## C2H2* → 2 CH* on Ni/Si-terminated NiSi(111)
rev-vdW-DF2 results
transition-state C–C bond length for the bond being broken: 2.11 Å
magnitude of the TS imaginary frequency with the slab atoms held fixed: 358 cm-1
total net Bader charge of the adsorbed species in the TS geometry: -2.56 e
ZPE difference between transition state and initial state: -0.08 eV

## *CHCHCH → *C2H2 + *CH on the Si-terminated (112) facet of tetragonal-phase MoSi2
rev-vdW-DF2 results
remark: the surface itself rearranges
transition-state C–C bond length for the bond being broken: 1.83 Å
magnitude of the TS imaginary frequency with the slab atoms held fixed: 364 cm-1
total net Bader charge of the adsorbed species in the TS geometry: -2.30 e
ZPE difference between transition state and initial state: -0.07 eV

## the reaction CHCCHCCCHCO* → CHCCHCCCH* + CO* on Ru(10-11)
rev-vdW-DF2 results
transition-state C–C bond length for the bond being broken: 1.56 Å
magnitude of the TS imaginary frequency with the slab atoms held fixed: 123 cm-1
total net Bader charge of the adsorbed species in the TS geometry: -1.32 e
ZPE difference between transition state and initial state: -0.05 eV

## surface dissociation step C2H6(ad) → 2 CH3(ad) on rhodium(111)
rev-vdW-DF2 results
transition-state C–C bond length for the bond being broken: 1.88 Å
magnitude of the TS imaginary frequency with the slab atoms held fixed: 594 cm-1
total net Bader charge of the adsorbed species in the TS geometry: -0.01 e
ZPE difference between transition state and initial state: -0.18 eV

## CH2C(O)O(ads) → CH2(ads) + CO2(ads) on Ni(111)
rev-vdW-DF2 results
transition-state C–C bond length for the bond being broken: 1.98 Å
magnitude of the TS imaginary frequency with the slab atoms held fixed: 339 cm-1
total net Bader charge of the adsorbed species in the TS geometry: -0.94 e
ZPE difference between transition state and initial state: -0.12 eV

## CCCCC* → CCCC* + C* on Si-terminated NiSi2(111)
rev-vdW-DF2 results
remark: the surface itself rearranges
transition-state C–C bond length for the bond being broken: 2.30 Å
magnitude of the TS imaginary frequency with the slab atoms held fixed: 306 cm-1
total net Bader charge of the adsorbed species in the TS geometry: -3.78 e
ZPE difference between transition state and initial state: -0.05 eV

## the reaction CHCCHCHC* → CHCCH* + CHC* on N-terminated ε-TaN(10-11)
rev-vdW-DF2 results
remark: the barrier may be far too high, as the path may not begin at the reactant's lowest pose
transition-state C–C bond length for the bond being broken: 2.00 Å
magnitude of the TS imaginary frequency with the slab atoms held fixed: 176 cm-1
total net Bader charge of the adsorbed species in the TS geometry: -1.98 e
ZPE difference between transition state and initial state: -0.04 eV

## CH3CH* → CH3* + CH* on Al/Rh-terminated RhAl(110)
rev-vdW-DF2 results
transition-state C–C bond length for the bond being broken: 2.25 Å
magnitude of the TS imaginary frequency with the slab atoms held fixed: 327 cm-1
total net Bader charge of the adsorbed species in the TS geometry: -0.95 e
ZPE difference between transition state and initial state: -0.08 eV

## the reaction CH3CH* → CH3* + CH* on Al-terminated θ-CuAl2(001)
rev-vdW-DF2 results
transition-state C–C bond length for the bond being broken: 2.16 Å
magnitude of the TS imaginary frequency with the slab atoms held fixed: 523 cm-1
total net Bader charge of the adsorbed species in the TS geometry: -1.94 e
ZPE difference between transition state and initial state: -0.11 eV

## reaction (Cp)* → CHCHCHCHCH* on Si-terminated C49-TiSi2(021) (axes a < c < b)
rev-vdW-DF2 results
transition-state C–C bond length for the bond being broken: 2.21 Å
magnitude of the TS imaginary frequency with the slab atoms held fixed: 283 cm-1
total net Bader charge of the adsorbed species in the TS geometry: -2.12 e
ZPE difference between transition state and initial state: -0.13 eV

## CH2C* → CH2* + C* on Si-terminated TaSi2(10-12)
rev-vdW-DF2 results
transition-state C–C bond length for the bond being broken: 2.20 Å
magnitude of the TS imaginary frequency with the slab atoms held fixed: 189 cm-1
total net Bader charge of the adsorbed species in the TS geometry: -2.36 e
ZPE difference between transition state and initial state: -0.07 eV

## c-[CCCH2CH2CCCH2CH]* → CCH2CH2CCCH2CHC* on Ir(111)
rev-vdW-DF2 results
transition-state C–C bond length for the bond being broken: 1.93 Å
magnitude of the TS imaginary frequency with the slab atoms held fixed: 586 cm-1
total net Bader charge of the adsorbed species in the TS geometry: -0.68 e
ZPE difference between transition state and initial state: -0.07 eV